DFT results

compound, case, method, electron affinity [eV]
InP, "(110) film, about 8 Å thick, with Y for the outermost In", HSE06, 3.6